{"compound": "Ru (0001), bare", "system": "RuO4 adsorbed on a full inhibitor layer of butylamine (bound by BuNH2 → C4H10N* + ½ H2; 2.5 per nm²), supercell area of 1.57 nm²", "method": "r²SCAN+rVV10", "shortest Ru–Ru distance between the molecule and the surface [Å]": 2.60, "closest approach of the molecule's O to any surface Ru atom [Å]": 1.92, "z(Ru, precursor) − z(top heavy atom, undisturbed layer) [Å]": -2.0, "net molecular charge in the adsorbed state (Bader partitioning) [e]": -2.02}